## L10 titanium aluminide
r²SCAN results
calculated bandgap: 0.00 eV
expt.: TiAl (phase not stated): band gap = 0 eV (metallic, no gap)

## zircon-type holmium orthoarsenate
r²SCAN results
G-modulus: 64 GPa
Young modulus: 168 GPa

## AlVO3 [R-3]
HSE06 results
remark: without LO-TO splitting
ω_max(Γ): 745 cm-1

## V6O11(102) [P-1]
r2SCAN+U+rVV10 results
surface energy: 1.21 J m-2